Calculated properties

PBEsol on HSE06 geometries run on wurtzite GaN (P63mc), As on N's site next to Fe on Ga's site, charge +2, spin 5/2, about Cs symmetry, nucleus: Ga with 3 N at 1.89 to 1.90 Å and 1 As at 2.42 Å, 4.0 Å from the atom with the most spin, mean of 2 alike (remark: a state with opposed spins is lower; not HSE06's ground state; not a gapped ground state in this method) finished: ⁶⁹Ga nuclear quadrupole coupling eQV_zz/h = 41.2 MHz, net spin within the atom's Voronoi cell = 0.034 electrons
DD-PBE0 on HSE06 geometries run on beta-Ga₂O₃, Cl–Zn complex (Cl_O–Zn_Ga), charge +1, spin 1/2, on the Ga site with 4 O at a mean 1.84 Å and the O site with 3 Ga at a mean 1.91 Å, about C1 symmetry, nucleus: Ga with 4 O at 1.82 to 1.88 Å, 3.12 Å from the atom with the most spin finished: ⁶⁹Ga nuclear quadrupole coupling eQV_zz/h = 21.9 MHz, net spin within the atom's Voronoi cell = -0.004 electrons